| Compound | Symmetry | System | Method | Remark | Defect formation enthalpy ΔH_f [eV] |
|---|---|---|---|---|---|
| InGa5Al2Sb8 | P1 | neutral Sb vacancy (site 2 of 8), 32-atom cell, from the pure elements | vdW-DF3-opt2 | doubtful: it includes the strain energy of another functional's geometry | 1.9 |